First-principles data

Crystal  Functional  Surface work function [eV]  Energy of ordering [meV]  Separation work [J m-2]
Pd(100)|NiO|NiO|MgO at −0.7% strain  VASP (PBE+U)  3.46  71.9  0.779